Simulation summary

* CaLaMg4As4 (space group C2/m): PET-MAD-S 1.6 (machine-learned potential) E_f -1.1 eV atom⁻¹
* tetragonal Cs2MoOBr5 (space group I4mm): mBEEF magnetic moment per atom 0.1 μ_B/atom